Simulation summary

Crystal	Case	Method	Remark	Result
reaction C2* → 2 C* on Si-terminated tetragonal MoSi2(112)	-	RPBE//rev-vdW-DF2	the surface itself rearranges; a much lower path may exist	activation barrier relative to the adsorbed reactant 2.08 eV
the reaction cyclo[CH(SiH)CHCHCHCH]* → (Cp)* + SiH* on Ni-terminated δ-Ni2Si(100) (axes b < a < c)	-	rev-vdW-DF2	this method missed its lab check	activation barrier relative to the adsorbed reactant 0.62 eV
*MoOCl4 → *MoOCl3 + *Cl on Mo(110) predosed with chlorine to 5.3 atoms nm⁻²	periodic surface cell of 1.12 square nanometres	r2SCAN+rVV10//rev-vdW-DF2	the same calculation in rev-vdW-DF2 missed its lab check on clean surfaces' barriers; the layer rearranges into a higher form than its reference, and a lower one may exist; it may split as it lands	activation barrier relative to the adsorbed reactant 0.23 eV; reverse reaction barrier with respect to separately adsorbed products 0.75 eV
CH3O* dissociation to HCHO* + H* at the (111) surface of nickel	-	RPBE//rev-vdW-DF2	-	activation barrier relative to the adsorbed reactant 1.00 eV